First-principles data

crystal & space group & functional & result \\
\hline
Ca$_4$Bi$_2$S & I4/mmm & r2SCAN with spin–orbit coupling & hole-band spin splitting 0.00 meV; k-linear spin-splitting coefficient of the valence band 0.00 eV Å; CB spin splitting 0.00 meV; SOC-induced spin-splitting parameter α (conduction band) 0.00 eV Å \\
AgRhF4 & Cmmm & r2SCAN with spin–orbit coupling & hole-band spin splitting 0.00 meV; k-linear spin-splitting coefficient of the valence band 0.00 eV Å; CB spin splitting 0.00 meV; SOC-induced spin-splitting parameter α (conduction band) 0.00 eV Å \\
RbSr$_2$NpO$_6$ & P2$_1$/c & r2SCAN with spin–orbit coupling & hole-band spin splitting 0.00 meV; k-linear spin-splitting coefficient of the valence band 0.00 eV Å; CB spin splitting 0.00 meV; SOC-induced spin-splitting parameter α (conduction band) 0.00 eV Å \\
SrIn$_4$S$_7$ & Pmmn & r2SCAN with spin–orbit coupling & hole-band spin splitting 0.00 meV; k-linear spin-splitting coefficient of the valence band 0.00 eV Å; CB spin splitting 0.00 meV; SOC-induced spin-splitting parameter α (conduction band) 0.00 eV Å \\
RbPSe$_2$S & Immm & r2SCAN with spin–orbit coupling & hole-band spin splitting 0.00 meV; k-linear spin-splitting coefficient of the valence band 0.00 eV Å; CB spin splitting 0.00 meV; SOC-induced spin-splitting parameter α (conduction band) 0.00 eV Å \\
CdBrCl & R3m & r2SCAN with spin–orbit coupling & hole-band spin splitting 0.00 meV; CB spin splitting 0.00 meV; SOC-induced spin-splitting parameter α (conduction band) 0.14 eV Å \\
Sc3O3N & P21/m & r2SCAN with spin–orbit coupling & hole-band spin splitting 0.00 meV; k-linear spin-splitting coefficient of the valence band 0.00 eV Å; CB spin splitting 0.00 meV; SOC-induced spin-splitting parameter α (conduction band) 0.00 eV Å \\
Y$_2$PdTe$_3$ & Pnma & r2SCAN with spin–orbit coupling & hole-band spin splitting 0.00 meV; k-linear spin-splitting coefficient of the valence band 0.00 eV Å; CB spin splitting 0.00 meV; SOC-induced spin-splitting parameter α (conduction band) 0.00 eV Å \\